First-principles data

Compound; Symmetry; System; Method; Remark; Result
Ta2SnO6; C2/c; V substituting for Sn, 1 in 4; HSEsol; -; "theoretical max. energy gap near EF 2.280 eV; theoretical E_LUMO − E_HOMO 2.280 eV; net spin magnetization integrated over the cell 3 μB; highest spin magnetic moment among all atomic sites 2.252 μB"
Zr2TaSiC4; P3m1; (11-20) surface, 6.8 Å film; HSE06; -; theoretical direct band gap 0.463 eV
SnPtS4; #156; Se_S center (site 2 of 4), 1 of 16 replaced; HSE06@PBE; -; "theoretical max. energy gap near EF 1.246 eV; theoretical E_LUMO − E_HOMO 1.246 eV"
Zr4AlN3; #194; v_N (q = 0) center (site 1 of 2), 48-atom supercell; HSE06; -; density of states within about 0.4 eV of the Fermi energy 0.249 states/eV per atom
Pt2AgSe4; #141; P_Se center, 1 of 16 replaced; r2SCAN; -; density of states within about 0.4 eV of the Fermi energy 0.417 states/eV per atom
Sr2MgAu4In3; #21; Pt_Au center (site 1 of 3), 1 of 12 replaced; r2SCAN; -; density of states within about 0.4 eV of the Fermi energy 0.465 states/eV per atom
niobium oxytribromide (NbOBr3); #113; Se_Br center (1-fold site), 1 of 24 replaced; rVV10; -; "net spin magnetization integrated over the cell 1 μB; highest spin magnetic moment among all atomic sites 0.524 μB"
Zr2ZnIn; #47; -; PET-OMAD-S (machine-learned potential); without LO-TO splitting; highest-frequency Γ mode without LO–TO splitting 197 1/cm